the gas-phase protolysis IrH(CO)4 + HCl → IrCl(CO)4 + H2; PW6B95-D3(BJ) on a saddle from the learned potential OrbMol-v2 (remark: not checked against measurements; DFT didn't confirm this saddle); electronic energy of the singlet transition state relative to the separated reactants 152.3 kJ mol⁻¹